{"compound": "diamond-cubic Ge(110) slab", "system": "4.0 Å film, hydrogen-capped", "method": "PBE", "surface energy relative to the bulk and H2 molecules [J/m²]": 0.217}
{"compound": "HLiS", "space_group": "Pmc21", "system": "neutral missing S atom (V(S)) (site 2 of 2), 24-atom cell, from the pure elements", "method": "PBEsol", "formation energy [eV]": 2.26}